Calculated properties

According to r2SCAN+rVV10, Rh5Pb [P2/m] has a density of states within about 0.4 eV of the Fermi level of 1.211 states/eV per atom.

According to GGA-PBEsol, TiSe [Pnma] has a density of states within about 0.4 eV of the Fermi level of 0.618 states/eV per atom.